Computed values

* reactant complex (RC) of the protolysis Ta(NH₂)I₄(g) + NH₃(g) → Ta(NH₂)₂I₃(g) + HI(g), singlet: r2SCAN-D4//ωB97X-D3(BJ) (remark: not checked against measurements) relative enthalpy at 298 K (vs. separated reactants) -90.1 kJ mol⁻¹
* ZrSiO4 [I41/amd], F on O's site next to N on O's site, charge 0, atom: Si with 2 O at 1.61 Å, 1 N at 1.62 Å and 1 F at 1.71 Å, 1.6 Å from the defect: DFT (r2SCAN) ground-state Bader charge of Si 3.14 e, defect-induced change in the Bader charge on silicon -0.05 e
* a single Co adatom at a close-packed step of Pd(100): transition-state theory on PBEsol (remark: the same calculation in r2SCAN+rVV10 missed its lab check on barriers; the prefactor is assumed, and may be tenfold off) step-edge exchange rate per path for adatom descent at 25 °C 960000 s⁻¹, step-edge exchange rate per path for adatom descent at 100 °C 2.1e+07 s⁻¹, step-edge exchange rate per path for adatom descent at 250 °C 6.8e+08 s⁻¹, step-edge exchange rate per path for adatom descent at 400 °C 4.8e+09 s⁻¹
* wurtzite gallium(III) nitride, tin–vacancy defect pair (Sn_Ga–Va_N), charge +1, spin 1/2, about C1 symmetry, nucleus: N with 3 Ga at 1.95 Å and 1 Sn at 2.10 Å, 5.05 Å from the atom with the most spin: r2SCAN on HSE06 geometries (remark: in a test radical the isotropic part was over 25% off the all-electron value) isotropic ¹⁴N hfcc 24.6 MHz, ¹⁴N anisotropic hyperfine constant b (A∥ = a + 2b) 2.23 MHz
* W(110)-(2×1) with 0.5 ML of O in threefold hollow sites, surface W atom (bonded to O and 10 W, and to O of the adsorbate; 1.1 Å below the adsorbate-free surface's top heavy atom; one of 4 alike) beside reacted RuO4 (split into O2Ru (on W) and 2 × O (on W)), coverage 0.88 per nm²: RPBE ΔSCF on r2SCAN+rVV10 geometries (remark: its lab check passed, but had no case like this; other products may be lower) binding energy of the W 4f7/2 photoemission line (zero at the Fermi level, calibrated using one measured line) 31.73 eV, W 4f7/2 binding energy shift relative to the substrate peak 0.34 eV
* reactant complex of the gas-phase abstraction Rh(EtCp)(CO)2 + F → Rh(cyclo[C(CHCH3)CHCHCHCH])(CO)2 + HF, doublet: ωB97M-V//ωB97X-D3(BJ) (remark: not checked against measurements) relative enthalpy at 298 K (vs. separated reactants) -199.2 kJ mol⁻¹
* BAs (F-43m) with Mg on 6.25% of the B sites (2.3×10²¹ cm⁻³), periodic array of neutral dopants, at the undoped r2SCAN lattice, no spin-orbit coupling: HSE06 on r2SCAN geometries (remark: not checked against measurements) valence band maximum minus Fermi energy for the pristine crystal with an equal number of holes in the rigid-band picture 0.592 eV, DOS at the Fermi level in the rigid-band approximation (undoped host, same hole density) 6.4e+21 per eV per cm³
* amorphous In-Ga-O with In:Ga = 2:1, In atom (bonded to 4 O and 1 H; to 5 O without the defect; 1.90 Å from the defect) at an O vacancy holding one H (charge -1; as H on metal; the missing O was bonded to 2 In and 1 Ga; nearest metals Ga at 1.8 Å, In at 2.0 Å, In at 2.4 Å, In at 3.4 Å and In at 3.5 Å): DFT (r2SCAN) (remark: not checked against measurements; a learned potential made the glass; it may ionize in a larger cell; metals trap two of the electrons, and in HSE06 such forms are almost never as stable as charge +1; includes a lasting rearrangement of the glass; without the cell's charged background, about 0.2 eV higher per unit of positive charge; with the core hole its sign may differ) initial-state In 1s binding energy relative to the average for indium in the defect-free film 0.59 eV, initial-state contribution to the In 1s binding energy shift, referenced to the same atom with no defect present 0.47 eV
* N vacancy with added H and F near the interface of Si3N4 on the polar faces of GaN, 1.4 Å into the GaN from interface 1, the Ga face, (0001), of GaN against Si3N4: DFT (r2SCAN) (remark: one site in one model; not checked against measurements) ΔE of passivation with H₂ and F₂ molecular references at EF = E_midgap(GaN), negative = exothermic -4.05 eV, passivation reaction energy (negative if exothermic) from HF (Fermi level at mid-gap of GaN) -1.23 eV
* aqueous Si-O scission with H₃PO₄ as the etching species (SiF₃-OSiH₃ cluster for SiO₂), 1 further explicit water, etchant at 1 mol/L, a second alternative to the lowest path found, associative path: r2SCAN-D4/SMD//B3LYP-D4 (remark: this method missed its lab check) overall free-energy barrier ΔG‡ (25 °C, largest climb from the reactants or any earlier minimum) 55.0 kJ mol⁻¹
* silicon-I, platinum–fluorine defect pair (Pt_Si–Fᵢ), net spin 0 μB at charge +1 and 1 μB at charge 0, in a metastable form at charge 0: hybrid DFT (HSE06) (remark: it has rearranged away from the named sites; from an extrapolated curve; such barriers missed their lab check, and real ones can be far lower) classical barrier for electron capture at charge state +1 (configuration-coordinate diagram) 0.13 eV, classical h⁺ capture barrier (CCD curve crossing, q_initial = 0) 1.60 eV
* amorphous In-Zn-O with In:Zn = 1:2, Zn atom (bonded to 4 O at 1.89 to 2.03 Å) (the higher in coupling of 2 such), defect-free, quenched sample 7: DFT (r2SCAN) (remark: such values missed their lab check; a learned potential made the glass; the sign means little, as η is near 1) ⁶⁷Zn C_Q 16.9 MHz, quadrupole asymmetry parameter η 0.99
* the transition state of the gas-phase ligand exchange CoCp2 + Al(CH3)3 → Co(CH3)Cp + Al(CH3)2Cp, doublet path, step 2 of 2: ωB97X-V (remark: spin-contaminated) Al–C distance (bond formed in the reaction) 2.08 Å, Al–C Mayer BO (bond made in the reaction) 0.86
* H-passivated Ge(001)-(2×1), reaction GeH3SiH3(g) + H* → GeH3* + SiH4(g) (exchange with a surface group; the molecule's Ge atom gives one of its own H atoms to the leaving group, and takes the surface's) at a surface Ge atom, 2.56 nm² cell: r2SCAN+rVV10 (remark: not checked against measurements; the saddle covers only part of the step) activation barrier relative to the adsorbed state 1.53 eV, transition state energy with respect to the isolated reactants 1.16 eV, Eb,rev referenced to the adsorbed products 1.77 eV, Ea,overall incl. desorption (largest energy increase from any state to a later one) 1.53 eV
* amorphous Ga-Zn-O with Ga:Zn = 2:1, 12 non-hydroxyl O atoms (those within 4 Å of the defect) at interstitial H (charge +1; as a hydroxyl; nearest metals Zn at 2.4 Å, Ga at 2.4 Å, Ga at 2.5 Å, Zn at 2.6 Å and Ga at 2.7 Å): DFT (r2SCAN) (remark: not checked against measurements; a learned potential made the glass; without the cell's charged background, about 0.2 eV higher per unit of positive charge) average initial-state O 1s BE shift vs. the same atoms in the defect-free cell 0.13 eV
* 2H-aluminum nitride, boron–gallium defect pair (B_Al–Ga_Al), charge +1, spin 1/2, about C1 symmetry, nucleus: Al with 4 N at 1.86 to 1.88 Å, 1.88 Å from the atom with the most spin, the lower in isotropic coupling's size of 2 such: DD-PBE0 on HSE06 geometries net unpaired spin inside the atomic Voronoi polyhedron 0.000 electrons
* SiF₄ on the (101) face of fluorinated anatase TiO₂ with 5.2 terminal F and 5.2 bridging F per nm², coverage 0.86 per nm², intact: RPBE-D3//r2SCAN+rVV10 (remark: not checked against measurements) binding energy to the surface (negative if bound) -0.21 eV
* am-Al₂O₃ with a surface OH concentration of 7.2 per nm², adsorbed product of the step O-H* + AlMe3 → O-AlMe2* + CH4, coverage 0.90 per nm²: r2SCAN on r2SCAN+rVV10 geometries (remark: one small patch, and a learned potential made the glass; the surface is metastable, as it has a lower form; the product may have lower forms) vacuum-level shift upon adsorption (vs. the adsorbate-free surface) -0.16 eV
* 4H-silicon carbide, phosphorus–vacancy defect pair (P_C–Va_C), on the hexagonal site of C and the hexagonal site of C, net spin 1 μB at charge 0 and 0 μB at charge -1: DD-r2SCAN (remark: one charge is never the lowest (negative U); the carrier changes its orbital on the way; such barriers missed their lab check, and real ones can be far lower) classical barrier for electron capture at charge state 0 (configuration-coordinate diagram) 0.14 eV, nonradiative electron capture barrier in the Marcus approximation, charge state 0 before capture 0.09 eV, Marcus hole-capture barrier, q = -1 0.96 eV
* amorphous HfO₂ surface at a coverage of 6.7 F atoms per nm², Si atom (bonded to 3 H and N; one of 3 alike) of intact adsorbed trisilylamine, coverage 0.84 per nm²: PBEsol ΔSCF on r2SCAN+rVV10 geometries (remark: its lab check passed, but had no case like this; one small patch, and a learned potential made the glass; the surface is metastable, as it has a lower form) binding energy Eb of the silicon 2p3/2 level with respect to the vacuum level of the surface without adsorbates (calibrated to one measured line) 107.29 eV
* monoclinic zirconium dioxide [P2₁/c, #14], chlorine–gallium defect pair (Cl_O–Ga_Zr), charge 0, on the O site with 3 Zr at 2.05 to 2.16 Å, atom: Zr with 6 O at 2.06 to 2.23 Å and 1 Cl at 2.49 Å, 2.5 Å from the defect: PBEsol ΔSCF on r2SCAN geometries (remark: such values missed their lab check, which had only other elements) Zr 3d core-electron binding energy shift (ΔCEBE) relative to the pristine lattice 0.02 eV
* vacant In site near the boundary between Al₂O₃ and In₀.₅Ga₀.₅As(110), 2.6 Å into the In0.5Ga0.5As from interface 2, the lower (110) face of In0.5Ga0.5As against Al2O3, at a site bonded to 4 As: HISS (remark: one site in one model; one charge is only metastable; the defect moves or rebonds away from this site; includes a wider rearrangement of the stack; the same calculation in HSE06 missed its lab check) ε(+1/0) − E_VBM, In₀.₅Ga₀.₅As 1.12 eV
* Cl-terminated Si₀.₅Ge₀.₅(100)-(2×1) surface with one Cl per dimer atom, etch step (*Ge)(*Si)GeCl2 + Cl(g) → (*Ge)GeCl3 + *Si• (Cl• breaking the Ge-Si back bond, from the Ge side; once the site has reacted with 1 Cl2), at a site where one Ge atom starts bonded to Cl at 2.18, Cl at 2.27, Si at 2.44, Ge at 2.53 Å, 1.22 nm² cell: HSE06-D3(BJ)//r2SCAN+rVV10 with a CCSD(T) cluster correction (remark: not checked against measurements; includes the strain of a crowded layer; one random arrangement of the alloy; the path was followed in a higher electronic state; without the halogen atom's spin-orbit coupling) ΔE_rxn (separated reactants → product) -2.03 eV
* ZrO₂:(La,Nb) in the polar Pca2₁ phase, on 6.25% and 6.25% of cation sites respectively, clamped to the polar phase's (001) plane at -2% biaxial strain, in its own lowest orientation, one quasi-random Zr28La2Nb2O64 cell: HSE06 on r2SCAN+rVV10 geometries (remark: not checked against measurements) film energy relative to the polar orthorhombic phase (Pca2_1) film -19.2 meV per formula unit
* O-deficient site (V_O) with 2 F added, close to the a-SiO₂/a-InGaZnO₄ interface, 6.3 Å into the amorphous InGaZnO4 from interface 2: hybrid DFT (HSE06) (remark: one site in one model; an unsure charge correction; a lower structure may be missing; its depth differs with its charge; not checked against measurements) energy change on passivation, atoms exchanged with F₂ molecules, Fermi level at midgap of amorphous InGaZnO₄ (negative if exothermic) -4.44 eV, energy change on passivating with 2 HF and liberating H₂ (negative if exothermic), EF at mid-gap of amorphous InGaZnO₄ 1.37 eV
* CH₃CH(CH₂)CH₃-precovered (3.6 nm⁻²), Al-terminated Al₃Ta(110) with adsorbed TaBr₅, 1.4 nm² cell: r2SCAN+rVV10//rev-vdW-DF2 (remark: a rough estimate, and no saddle; the path's top lies elsewhere) energy barrier for the molecule to penetrate the adlayer, relative to the gas phase 0.78 eV
* Co substituting for Ni at the (101) twin boundary in MnP-type NiSi, one solute atom per 1.01 nm²: RPBE (remark: not checked against measurements; the fracture surfaces are metastable) Δ(2γ_int) per solute atom in the Rice-Wang model, solute at its most stable site on either fracture surface (negative = embrittling) -0.05 eV
* Ga diffusion along the coincidence interface of Cu(111) with N-terminated WC-type TaN(0001), matched at 4:3 surface cells, rotated by 30°, TaN strained by -0.6% and -0.6%: RPBE (remark: the same calculation in r2SCAN missed its lab check; an idealized interface) E_seg relative to the most stable bulk Cu site (negative = bound) -0.06 eV
* dititanium nitride (Ti₂N) [P4₂/mnm, #136], P bound to the Ti vacancy, P next to 5 Ti and 1 N, host N displaced off the lattice sites, including the vacancy's formation, P taken from P2 gas, removed Ti referred to the pure element: r2SCAN+rVV10 on rescaled r2SCAN geometries (remark: not checked against measurements) dissolution energy neglecting zero-point vibrations 2.04 eV, solution energy including r2SCAN zero-point energy 2.07 eV
* am-InGaZnO₄ with a surface OH concentration of 6.9 per nm², W atom (in a molecule with no bond to the surface; bonded to 6 C) of intact adsorbed W(CO)6, coverage 0.86 per nm²: PBEsol ΔSCF on r2SCAN+rVV10 geometries (remark: its lab check passed, but had no case like this; one small patch, and a learned potential made the glass; the surface is metastable, as it has a lower form; its calibration, in a metal, may not carry over; less sure for a transition metal in a compound) binding energy Eb of the tungsten 4f7/2 level with respect to the vacuum level of the surface without adsorbates (calibrated to one measured line) 36.82 eV
* clean GaAs(110), reaction AsH3(g) → AsH2* + H* (dissociative adsorption; AsH2 goes to the Ga atom and H to the N atom) at two bonded surface atoms (bare Ga and bare N), 1.35 nm² cell: ωB97M-V//r2SCAN+rVV10 (remark: r2SCAN+rVV10 missed its lab check on barriers) activation barrier relative to the adsorbed state 1.09 eV, transition state energy with respect to the isolated reactants 0.41 eV, reverse barrier 2.29 eV
* NbN [Fm-3m], in hydrostatic tension: DFT (PBEsol) (remark: in r2SCAN the structure is unstable, or nearly so, even before it's strained) hydrostatic stress σh (tension positive) at 0.8% average linear strain 7.58 GPa, hydrostatic stress σh (tension positive) at 2% average linear strain 17.4 GPa, hydrostatic stress σh (tension positive) at 4% average linear strain 30.3 GPa, hydrostatic stress σh (tension positive) at 6% average linear strain 39.5 GPa, hydrostatic stress σh (tension positive) at 8% average linear strain 46.0 GPa, hydrostatic stress σh (tension positive) at 10% average linear strain 50.3 GPa